Computed values

* TaNb2AsBi2 (Imm2): r2SCAN crystal density 11.21 g cm⁻³, mean distance to the closest neighbouring atom 2.761 angstrom, length of lattice vector a 3.666 angstrom, unit-cell edge length b 3.667 angstrom, lattice parameter c 37.88 angstrom, average Bi-site bond length (6 nearest neighbors) 2.847 angstrom
* Na6OSe2 (P-3m1): r2SCAN crystal density 2.884 g cm⁻³, mean distance to the closest neighbouring atom 2.418 angstrom, length of lattice vector a 6.583 angstrom, lattice parameter c 4.785 angstrom, average Se-site bond length (12 nearest neighbors) 3.156 angstrom
* BiPbAg (C2/m): r2SCAN crystal density 10.10 g cm⁻³, mean distance to the closest neighbouring atom 3.005 angstrom, length of lattice vector a 8.576 angstrom, unit-cell edge length b 4.944 angstrom, lattice parameter c 8.604 angstrom, angle β between the conventional lattice vectors a and c 109.1 deg
* Au9VNb2 (P-3m1): PBEsol crystal density 16.16 g cm⁻³, mean distance to the closest neighbouring atom 2.885 angstrom, length of lattice vector a 5.780 angstrom, lattice parameter c 7.138 angstrom, mean separation ⟨d⟩ between vanadium and its 12 closest neighbors 2.892 angstrom, mean separation ⟨d⟩ between niobium and its 12 closest neighbors 2.901 angstrom
* In3AlP4 (Pm): r2SCAN crystal density 4.227 g cm⁻³, mean distance to the closest neighbouring atom 2.462 angstrom, length of lattice vector a 6.719 angstrom, unit-cell edge length b 4.088 angstrom, lattice parameter c 7.085 angstrom, angle β between the conventional lattice vectors a and c 90.06 deg
* ordered RbBa0.5Sr0.5I3 (R3): r2SCAN crystal density 3.626 g cm⁻³, mean distance to the closest neighbouring atom 3.381 angstrom, length of lattice vector a 8.977 angstrom, lattice parameter c 22.78 angstrom, mean separation ⟨d⟩ between rubidium and its 6 closest neighbors 3.733 angstrom
* Mg3Rb2CsH9 (R3m): r2SCAN crystal density 2.729 g cm⁻³, mean distance to the closest neighbouring atom 2.201 angstrom, length of lattice vector a 6.067 angstrom, lattice parameter c 22.09 angstrom, mean separation ⟨d⟩ between cesium and its 12 closest neighbors 3.103 angstrom, mean separation ⟨d⟩ between rubidium and its 12 closest neighbors 3.085 angstrom
* Zr3In (I4/mmm): r2SCAN crystal density 7.157 g cm⁻³, mean distance to the closest neighbouring atom 3.090 angstrom, length of lattice vector a 4.370 angstrom, lattice parameter c 9.439 angstrom, average In-site bond length (12 nearest neighbors) 3.174 angstrom